Calculated properties

Task: estimate the DFT (r2SCAN) result for the amorphous AlBO3/GaN interface (remark: a learned potential made the glass).
Answer: density of the dielectric 2.265 g/cc and optical permittivity of the dielectric 2.307

Q: What does r2SCAN+rVV10 give for Fm-3m LaMg3(100) on P4/nmm LaOF(100) (remark: this method failed a lab check: work of separation)?
A: The ideal work of separation is 0.86 J/m^2.